formula, symmetry, functional, remark, energy of mixing from LiFeSSe and LiFeSTe in the P3m1 structure [meV/atom]
Li4Fe4S4TeSe3, P3m1, r2SCAN, doubtful: it includes the strain energy of another functional's geometry, -2.755